Simulation summary

## bcc elemental chromium, (001)-plane biaxial strain: -1%
vdW-DF results
average DOS within approximately ±0.2 eV of the Fermi level: 0.687 states/eV per atom
⟨v_F⟩: 5.500 10⁵ m/s

## TiMoRuCo3 [R3m]
PBEsol results
average DOS within approximately ±0.2 eV of the Fermi level: 1.574 states/eV per atom

## tetragonal Al₃NbMo₄ [P4/mmm]
mTASK results
average DOS within approximately ±0.2 eV of the Fermi level: 0.507 states/eV per atom

## 3R-TaS2 [R3m], -1% biaxial strain in the (0001) plane
r²SCAN+rVV10 results
average DOS within approximately ±0.2 eV of the Fermi level: 0.723 states/eV per atom
⟨v_F⟩: 2.788 10⁵ m/s

## YFe2C2 [I4/mmm], on the lattice of LaFe2C2
r2SCAN results
average DOS within approximately ±0.2 eV of the Fermi level: 0.640 states/eV per atom
arithmetic mean of the Voigt and Reuss shear moduli: 50.91 GPa
Young's modulus E in the Hill approximation: 131.2 GPa
C11: 231.4 GPa
C12: 41.47 GPa
C13: 57.54 GPa

## tetragonal Nb₃Te₂ [I4/mmm], uniaxially strained by +1.5% along [110]
rev-vdW-DF2 results
average DOS within approximately ±0.2 eV of the Fermi level: 0.521 states/eV per atom
total energy per atom referenced to zero strain: 2.856 meV atom⁻¹
axial stress under uniaxial loading (tensile positive): 2.780 GPa

## rhombohedral MnRu₃Ge₄ [R3]
BEEF-vdW results
average DOS within approximately ±0.2 eV of the Fermi level: 0.705 states/eV per atom
degree of spin polarisation around E_F: 4.00 %
largest on-site spin moment: 2.576 Bohr magnetons

## tetragonal Cu₃In₂Sb [P4/mmm]
HSE06 results
average DOS within approximately ±0.2 eV of the Fermi level: 0.284 states/eV per atom

## tetragonal V₆Zn₂N [P4/mmm], in the unit cell of Ni₆Zn₂N
r²SCAN-L results
average DOS within approximately ±0.2 eV of the Fermi level: 0.766 states/eV per atom

## AuZn5 [Cmmm]
SCAN+rVV10 results
average DOS within approximately ±0.2 eV of the Fermi level: 0.240 states/eV per atom

## monoclinic Al₂W₃Ni [C2], at a pressure of 8 GPa
HSE06 results
average DOS within approximately ±0.2 eV of the Fermi level: 0.454 states/eV per atom

## Sr3RuO6 [C2/m], -1.5% uniaxial strain along [100]
PBEsol results
average DOS within approximately ±0.2 eV of the Fermi level: 0.487 states/eV per atom
degree of spin polarisation around E_F: 92.78 %
largest on-site spin moment: 1.269 Bohr magnetons
total energy per atom referenced to zero strain: 1.524 meV atom⁻¹
axial stress under uniaxial loading (tensile positive): -2.135 GPa